First-principles data

Crystal, Symmetry, System, Theory, Result, expt.
Lu4In2O9, No. 12, -, hybrid DFT (HSE06), volume 12.7 Å³ per atom, -
Bi2O3, No. 198, -, r2SCAN+rVV10, formation energy -1.26 eV per atom, "Bi2O3 (P21/c): formation enthalpy = -577 kJ/mol, or -1.196 eV/atom (298 K)"
U3Pt4Ge4, No. 71, -, DFT (r2SCAN), magnetic moment 0.00 μB per atom, -
AgMgO2, No. 140, -, DFT (r2SCAN), volume 12.1 Å³ per atom, -
Zr5AgIn3, P63/mcm, -, DFT (r2SCAN), density 7.64 g/cm³; energy above competing phases 30 meV/atom; cohesive energy 4.59 eV/atom; states at Fermi level 0.93 per eV per atom, -
UNiSn, F-43m, -, DFT (r2SCAN), density 10.50 g/cm³; energy above competing phases -22 meV/atom; cohesive energy 4.83 eV/atom; states at Fermi level 0.17 per eV per atom, -
YbClF, No. 129, -, PBE0, volume 18.0 Å³ per atom, -
Hf2AsTe, No. 160, -, DFT (r2SCAN), formation energy -0.78 eV per atom, -
CdSiP2, No. 26, -, DFT (r2SCAN), formation energy -0.24 eV per atom, CdSiP2 (I-42d): formation enthalpy = -108.8 kJ/mol
SrVTcB6, No. 44, -, "PBEsol, fully quasi-harmonic", mean linear thermal expansion at 300 K in the full quasi-harmonic approximation by PBEsol 6.4 10⁻⁶/K, -
CsKPtP2, Cmcm, -, hybrid DFT (HSE06), computed band gap 1.75 eV, -
Ca3In2As4, No. 58, -, DFT (r2SCAN), density 4.63 g/cm³; energy above competing phases -17 meV/atom; cohesive energy 3.54 eV/atom, Ca3In2As4 (orthorhombic): density = 4.69 g/cm³ (calculated from X-ray cell)
Cs3Sn2I2Cl5, No. 139, -, hybrid DFT (HSE06), computed band gap 1.90 eV, -
CuCoMnF6, P42nm, -, r2SCAN+U, density 4.51 g/cm³, -
FeF2, No. 12, start: HSE06, spin-polarised G₀W₀@HSE06 (with PBE+U's spin-orbit coupling added), band gap by G0W0 from HSE06 with spin-orbit coupling 5.27 eV; splitting of the conduction edge between the spins by G0W0 from HSE06 with spin-orbit coupling 0.73 eV; margin from the conduction edge up to the lowest empty d level by G0W0 from HSE06 with spin-orbit coupling 1.67 eV, -
CrVO5, Cc, -, r2SCAN+U, density 3.19 g/cm³, -